DFT results

[r2SCAN+rVV10] free-standing (010) slab of monoclinic (P21/c) ZrO₂ with 12 cation layers, clean surface (remark: not checked against measurements): surface stress component parallel to the 5.13 Å lattice vector (positive = tensile) = 0.96 N/m, in-plane surface stress normal to the 5.13 Å lattice vector (positive = tensile) = 4.44 N/m, magnitude of the surface stress f_xy (x along the 5.13 Å cell edge) = 0.47 N/m